Simulation summary

According to DFT (r2SCAN), LiMgSbO4 (Imma) has a formation energy relative to the convex hull of 22 meV/atom, an E_coh of 4.62 eV/atom, a mass per unit volume of 4.55 g/cc and a DFT+SOC formation energy of -2.163 eV/atom.